At the HSE12 level, a neutral Zn-on-Bi antisite defect (ZnBi) in Pd9ZnBi2 (space group P4/mmm) (24-atom cell) shows a density of electronic states g(E) within roughly 0.4 eV on either side of the Fermi level of 0.422 states/eV per atom.
According to MS-PBEl, FeW15B8 (space group Imm2) has a density of electronic states g(E) within roughly 0.4 eV on either side of the Fermi level of 0.502 states/eV per atom, a near-E_F spin polarization of -4.82 % and a largest atomic spin magnetic moment of 2.011 μ_B.
According to HSE06, LaPdNi3B (space group P6/mmm) has a density of electronic states g(E) within roughly 0.4 eV on either side of the Fermi level of 0.334 states/eV per atom.
At the AM05 level, a neutral Ru vacancy defect (VRu) in NbMo2RuN4 (space group P3m1) (32-atom cell) shows a density of electronic states g(E) within roughly 0.4 eV on either side of the Fermi level of 0.409 states/eV per atom.
At the PBEsol level, a Pt substitutional on Au (PtAu) (next to 3 Au) in La2Au3Cu (space group Pmm2) (1 in 12) shows a density of electronic states g(E) within roughly 0.4 eV on either side of the Fermi level of 0.681 states/eV per atom.
According to r2SCAN, a Ca substitutional on Ba (CaBa) (site 2 of 2) in 9R-barium ruthenium trioxide (space group R-3m) (1 in 6) has a density of electronic states g(E) within roughly 0.4 eV on either side of the Fermi level of 0.580 states/eV per atom.
At the HSE06 level, a Sb substitutional on Sn (SbSn) (site 1 of 2) in La8Sn5P (space group I-4) (1 in 10) shows a density of electronic states g(E) within roughly 0.4 eV on either side of the Fermi level of 0.592 states/eV per atom.
According to r2SCAN-L, Mg14GaSn (space group P4/mmm) has a density of electronic states g(E) within roughly 0.4 eV on either side of the Fermi level of 0.405 states/eV per atom.
At the mBEEF level, a neutral B interstitial in Pt3Cu4 (space group R3) (28-atom cell) shows a density of electronic states g(E) within roughly 0.4 eV on either side of the Fermi level of 0.524 states/eV per atom.
According to r2SCAN+rVV10, Nb3Ir (space group Pm-3n) has a density of electronic states g(E) within roughly 0.4 eV on either side of the Fermi level of 0.686 states/eV per atom.
According to HSE06, a Pb substitutional on Ta (PbTa) (site 2 of 3) in ZrTaC2 (space group P3m1) (1 in 9) has a density of electronic states g(E) within roughly 0.4 eV on either side of the Fermi level of 0.228 states/eV per atom.
According to optB88-vdW, ScZr4Se8 (space group R-3m) has a density of electronic states g(E) within roughly 0.4 eV on either side of the Fermi level of 0.450 states/eV per atom.
According to SG4, Sb substituting for Ge in Hf2Ge (space group I4/mcm) (1 in 8) has a density of electronic states g(E) within roughly 0.4 eV on either side of the Fermi level of 0.424 states/eV per atom.
At the r2SCAN+rVV10 level, Li substituting for Cu (site 2 of 3) in Y6CoCu5 (space group C2/m) (1 in 10) shows a density of electronic states g(E) within roughly 0.4 eV on either side of the Fermi level of 0.662 states/eV per atom.
At the LDA level, Ag substituting for Rh in TaRhSi (space group Pnma) (25% Ag) shows a density of electronic states g(E) within roughly 0.4 eV on either side of the Fermi level of 0.462 states/eV per atom.
At the PBEsol level, an Al substitutional on Sn (AlSn) in NbMoSn4 (space group I4/mcm) (12.5% Al) shows a density of electronic states g(E) within roughly 0.4 eV on either side of the Fermi level of 0.605 states/eV per atom.
At the r2SCAN+D4 level, a neutral Au vacancy defect (VAu) (site 2 of 4) in Au7Ag3 (space group P-1) (30-atom cell) (remark: doubtful) shows a density of electronic states g(E) within roughly 0.4 eV on either side of the Fermi level of 0.248 states/eV per atom.
At the r2SCAN level, an Ir substitutional on Co (IrCo) (site 2 of 2) in Co2NiCuAl4 (space group P4mm) (1 in 8) shows a density of electronic states g(E) within roughly 0.4 eV on either side of the Fermi level of 0.309 states/eV per atom, a near-E_F spin polarization of 21.47 %, a total spin magnetic moment of the cell of 2.321 μ_B and a largest atomic spin magnetic moment of 0.679 μ_B.
At the MGGAC level, a neutral S vacancy in Ti4GaC2S (space group P-6m2) (32-atom cell) shows a density of electronic states g(E) within roughly 0.4 eV on either side of the Fermi level of 0.361 states/eV per atom.
According to r2SCAN-L, Zr6RuInSi (space group P-6) has a density of electronic states g(E) within roughly 0.4 eV on either side of the Fermi level of 1.084 states/eV per atom and a mixing energy relative to Zr6RuSi2 and Zr6RuIn2 in the P-62m structure of -9.849 meV per atom.
According to r2SCAN, SrLa2Ag2Al7 (space group C2/m) has a density of electronic states g(E) within roughly 0.4 eV on either side of the Fermi level of 0.408 states/eV per atom.
According to r2SCAN+rVV10, NbNiCuAl (space group F-43m) has a density of electronic states g(E) within roughly 0.4 eV on either side of the Fermi level of 0.505 states/eV per atom.
According to PBEsol, Pd substituting for Cu in Ti3WCu2 (space group P4/mmm) (12.5% Pd) has a density of electronic states g(E) within roughly 0.4 eV on either side of the Fermi level of 1.092 states/eV per atom.
At the BLYP level, a neutral Ag vacancy defect (VAg) in SrLaAg2Ge2 (space group P-3m1) (24-atom cell) shows a density of electronic states g(E) within roughly 0.4 eV on either side of the Fermi level of 0.675 states/eV per atom.
At the TPSS level, Sc4TaS2 (space group Cmcm) shows a density of electronic states g(E) within roughly 0.4 eV on either side of the Fermi level of 0.877 states/eV per atom.
At the r2SCAN level, a neutral Au self-interstitial (Au_{i}) in Pd3Au8 (space group C2/m) (33-atom cell) shows a density of electronic states g(E) within roughly 0.4 eV on either side of the Fermi level of 0.308 states/eV per atom.
According to HSE06, a Br substitutional on Se (BrSe) in Ti3NSe (space group Cmcm) (1 in 6) has a density of electronic states g(E) within roughly 0.4 eV on either side of the Fermi level of 0.436 states/eV per atom.
At the PBEsol level, a neutral Ge vacancy defect (VGe) in CrGeO4 (space group I41md) (36-atom cell) shows a density of electronic states g(E) within roughly 0.4 eV on either side of the Fermi level of 0.250 states/eV per atom, a near-E_F spin polarization of 82.99 %, a total spin magnetic moment of the cell of 8 μ_B and a largest atomic spin magnetic moment of 1.774 μ_B.
At the PBEsol level, a neutral Zr vacancy in MgZrGa6 (space group P4/mmm) (32-atom cell) shows a density of electronic states g(E) within roughly 0.4 eV on either side of the Fermi level of 0.391 states/eV per atom.
At the r2SCAN+SOC level, a Nb substitutional on Hf (NbHf) (site 1 of 2) in Hf4C2SbAs (space group P-6m2) (1 in 16) shows a density of electronic states g(E) within roughly 0.4 eV on either side of the Fermi level of 0.402 states/eV per atom.
At the MS0 level, P substituting for Te (site 6 of 7) in Zr3TiSeTe7 (space group P3m1) (1 in 21) shows a density of electronic states g(E) within roughly 0.4 eV on either side of the Fermi level of 0.310 states/eV per atom.
At the HSE06 level, a neutral Ag-on-Ti antisite defect (AgTi) (site 1 of 2) in Ti3AgS6 (space group P-31c) (40-atom cell) shows a density of electronic states g(E) within roughly 0.4 eV on either side of the Fermi level of 0.363 states/eV per atom.